{"compound": "intermetallic Mg15Y", "space_group": "#187", "system": "Cu replacing Mg (Cu_Mg) (site 1 of 5), site fraction 1/45", "method": "DFT-PBEsol", "average DOS within approximately ±0.4 eV of the Fermi level [states/eV per atom]": 0.476}